At the r²SCAN level, a Ga atom (bonded to 4 O; 3.32 Å from the defect) at an O vacancy holding two H (charge +2; as one H on metal and a hydroxyl; the missing O was bonded to 3 Ga; nearest metals Ga at 1.8 Å, Ga at 2.3 Å, Ga at 2.7 Å, Ga at 3.0 Å and Ga at 3.0 Å) in amorphous InGaO_x (In/Ga = 1/2) (remark: such values missed their lab check; a learned potential made the glass) shows a ⁷¹Ga quadrupole coupling C_Q (eQV_zz/h) of -13.3 MHz and an asymmetry parameter of the nuclear quadrupole interaction of 0.66.
At the r2SCAN with semicore states level, a Ga atom (bonded to 4 O at 1.84 to 1.92 Å) in amorphous InGaO_x (In/Ga = 1/5) (undefected host, quenched structure no. 5) (remark: such values missed their lab check; a learned potential made the glass) shows a ⁷¹Ga quadrupole coupling C_Q (eQV_zz/h) of 21.7 MHz.
At the r2SCAN with semicore states level, a Ga atom (bonded to 4 O at 1.82 to 1.92 Å) in amorphous InGaO_x (In/Ga = 2/1) (undefected host, quenched structure no. 4) (remark: such values missed their lab check; a learned potential made the glass) shows a ⁷¹Ga quadrupole coupling C_Q (eQV_zz/h) of -19.7 MHz.
At the LAK on r2SCAN geometries level, a Ga atom (bonded to 4 O; to 5 O without the defect; 2.13 Å from the defect) at an O vacancy with one H 2.4 Å away (charge -1; as H on metal; the missing O was bonded to 2 Ga and 1 Zn; the metals nearest to the vacant site are Ga at 1.5 Å, Zn at 1.7 Å, Ga at 2.1 Å, Ga at 2.6 Å and Ga at 2.9 Å) in amorphous Ga-Zn oxide (Ga:Zn = 5:1) (remark: such values missed their lab check; a learned potential made the glass; metals trap two of the electrons) shows a ⁷¹Ga quadrupole coupling C_Q (eQV_zz/h) of -24.8 MHz.
At the LAK on r2SCAN geometries level, a Ga atom (bonded to 4 O; 3.81 Å from the defect) at an O vacancy (charge +2; the missing O was bonded to 1 In, 2 Ga and 1 Zn; nearest metals In at 2.4 Å, Ga at 2.5 Å, Zn at 2.7 Å, Ga at 2.8 Å and Zn at 3.2 Å) in amorphous In-Ga-Zn oxide (In:Ga:Zn = 1:4:1) (remark: such values missed their lab check; a learned potential made the glass; includes a lasting rearrangement of the glass) shows a ⁷¹Ga quadrupole coupling C_Q (eQV_zz/h) of 4.6 MHz.
According to LAK on r2SCAN geometries, a Ga atom (bonded to 4 O; 3.10 Å from the defect) at interstitial H (charge +1; as a hydroxyl; nearest metals In at 2.5 Å, In at 2.6 Å, In at 2.8 Å, In at 2.9 Å and Ga at 3.1 Å) in amorphous In-Ga-Zn-O (In:Ga:Zn = 2:3:1) (remark: such values missed their lab check; a learned potential made the glass) has a ⁷¹Ga quadrupole coupling C_Q (eQV_zz/h) of 15.7 MHz.
At the LAK on r2SCAN geometries level, a Ga atom (with a share of the trapped electrons; neighbours O at 1.84, 1.91 and 1.94 Å; nearest metal Ga at 2.47 Å; 2.56 Å from the defect) at interstitial H (charge -1; as a hydroxyl; nearest metals Zn at 2.4 Å, Zn at 2.5 Å, Ga at 2.6 Å, Zn at 2.7 Å and Ga at 3.2 Å) in amorphous GaZnO_x (Ga/Zn = 1/2) (remark: such values missed their lab check; a learned potential made the glass; the structure isn't a minimum in HSE06; metals trap two of the electrons, and in HSE06 such forms are almost never as stable as charge +1; includes a lasting rearrangement of the glass) shows a ⁷¹Ga quadrupole coupling C_Q (eQV_zz/h) of -23.1 MHz and an asymmetry parameter of the nuclear quadrupole interaction of 0.84.
According to LAK on r2SCAN geometries, a Ga atom (bonded to 4 O; 3.28 Å from the defect) at interstitial H (charge -1; as H on metal; nearest metals Ga at 1.6 Å, Ga at 1.8 Å, Ga at 2.8 Å, Ga at 2.9 Å and Ga at 3.0 Å) in am-Ga2O3 (remark: such values missed their lab check; a learned potential made the glass; usually not the lowest form at this charge) has a ⁷¹Ga quadrupole coupling C_Q (eQV_zz/h) of -14.3 MHz.
At the LAK on r2SCAN geometries level, a Ga atom (with a share of the trapped electrons; neighbours O at 1.85, 1.92 and 2.05 Å; nearest metal Zn at 2.43 Å; 1.71 Å from the defect) at an O vacancy (charge 0; the missing O was bonded to 2 Ga and 1 Zn; nearest metals Ga at 1.7 Å, Zn at 1.7 Å, Ga at 2.4 Å, Ga at 3.2 Å and Ga at 3.5 Å) in amorphous GaZnO_x (Ga/Zn = 2/1) (remark: such values missed their lab check; a learned potential made the glass) shows a ⁷¹Ga quadrupole coupling C_Q (eQV_zz/h) of 30.5 MHz and an asymmetry parameter of the nuclear quadrupole interaction of 0.76.
At the HSE06 on r2SCAN geometries level, a Ga atom (bonded to 4 O; 2.75 Å from the defect) at an O vacancy with one H 2.2 Å away (charge -1; as H on metal; the missing O was bonded to 1 In, 1 Ga and 2 Zn; the metals nearest to the vacant site are Ga at 1.7 Å, Zn at 1.8 Å, Zn at 2.3 Å, In at 2.4 Å and Zn at 2.9 Å) in non-crystalline InGaZnO4 formed by cooling at 3 kelvin per picosecond (remark: such values missed their lab check; a learned potential made the glass; metals trap two of the electrons, and in HSE06 such forms are almost never as stable as charge +1) shows a ⁷¹Ga quadrupole coupling C_Q (eQV_zz/h) of -8.7 MHz.
According to r²SCAN, a Ga atom (bonded to 4 O; 3.98 Å from the defect) at an O vacancy holding one H (charge +1; as H on metal; the missing O was bonded to 3 In; nearest metals In at 2.0 Å, In at 2.5 Å, In at 3.2 Å, In at 3.3 Å and Ga at 3.5 Å) in amorphous In-Ga-Zn-O (In:Ga:Zn = 3:2:1) (remark: such values missed their lab check; a learned potential made the glass) has a ⁷¹Ga quadrupole coupling C_Q (eQV_zz/h) of 23.3 MHz and an asymmetry parameter of the nuclear quadrupole interaction of 0.30.
According to LAK on r2SCAN geometries, a Ga atom (bonded to 4 O; 3.42 Å from the defect) at interstitial H (charge -1; as a hydroxyl; nearest metals Ga at 2.3 Å, Ga at 2.6 Å, In at 2.6 Å, In at 2.9 Å and Ga at 3.1 Å) in amorphous In-Ga oxide (In:Ga = 1:1) (remark: such values missed their lab check; a learned potential made the glass; metals trap two of the electrons, and in HSE06 such forms are almost never as stable as charge +1; includes a lasting rearrangement of the glass) has a ⁷¹Ga quadrupole coupling C_Q (eQV_zz/h) of 12.3 MHz.
At the LAK on r2SCAN geometries level, a Ga atom (bonded to 5 O; 2.97 Å from the defect) at interstitial H (charge -1; as a hydroxyl; nearest metals Zn at 2.6 Å, In at 2.9 Å, In at 2.9 Å, Ga at 3.0 Å and In at 3.1 Å) in amorphous In-Ga-Zn oxide (In:Ga:Zn = 3:1:1) (remark: such values missed their lab check; a learned potential made the glass; it may ionize in a larger cell; metals trap two of the electrons, and in HSE06 such forms are almost never as stable as charge +1) shows a ⁷¹Ga quadrupole coupling C_Q (eQV_zz/h) of 15.1 MHz.
At the r²SCAN level, a Ga atom (bonded to 4 O; to 5 O without the defect; 2.32 Å from the defect) at an O vacancy holding two H (charge +2; as one H on metal and a hydroxyl; the missing O was bonded to 2 In, 1 Ga and 1 Zn; nearest metals In at 2.2 Å, Zn at 2.2 Å, In at 2.3 Å, Ga at 2.3 Å and In at 3.4 Å) in amorphous In-Ga-Zn-O (In:Ga:Zn = 5:1:3) (remark: such values missed their lab check; a learned potential made the glass) shows a ⁷¹Ga quadrupole coupling C_Q (eQV_zz/h) of 32.3 MHz and an asymmetry parameter of the nuclear quadrupole interaction of 0.22.
According to HSE06 on r2SCAN geometries, a Ga atom (bonded to 4 O; 3.62 Å from the defect) at an O vacancy holding one H (charge -1; as H on metal; the missing O was bonded to 1 Ga and 3 Zn; nearest metals Zn at 1.7 Å, Zn at 1.9 Å, Ga at 2.2 Å, Zn at 2.6 Å and Ga at 3.2 Å) in amorphous GaZnO_x (Ga/Zn = 1/1) (remark: such values missed their lab check; a learned potential made the glass; metals trap two of the electrons) has a ⁷¹Ga quadrupole coupling C_Q (eQV_zz/h) of 17.5 MHz.